{"formula": "CoNiSi4", "sg": "C2/m", "case": "(100) face, 18.5 Å thick", "xc": "PET-OMat-S (machine-learned potential)", "surface formation energy [J/m²]": 1.3}
{"formula": "wurtzite CdS", "case": "(11-20) face, 10.5 Å thick", "xc": "DFT-PBE", "surface formation energy [J/m²]": 0.3}
{"formula": "Sc2GaN3", "sg": "Immm", "case": "(010) face, 4.5 Å thick", "xc": "DFT-PBE", "remark": "doubtful: it includes the strain energy of another functional's geometry", "surface formation energy [J/m²]": 0.8}
{"formula": "orthorhombic MgSiN2", "sg": "Pna2_1", "case": "(100) face, 5.3 Å thick", "xc": "DFT-PBEsol", "surface formation energy [J/m²]": 1.9}